Be3Ni (Pm-3m, No. 221)
functional: r2SCAN
shear modulus: 74 GPa
Young's modulus (Y): 191 GPa